According to DFT (r2SCAN), the vacancy-Hf pair (V$_{La}$–Hf$_{La}$) in hexagonal lanthana [P$\bar{3}$m1, trigonal] (charge -2, on the O site with 4 La at 2.37 to 2.45 Å) has a Bader charge of La (one atom 4.7 Å from the defect's centre) of 2.08 e, a Bader charge of O (one atom 4.8 Å from the defect's centre) of -1.42 e, a Bader charge of O (one atom 4.9 Å from the defect's centre) of -1.42 e, a Bader charge of La (one atom 5.2 Å from the defect's centre) of 2.08 e, a Bader charge of O (one atom 5.3 Å from the defect's centre) of -1.34 e and a Bader charge of La (one atom 5.5 Å from the defect's centre) of 2.08 e.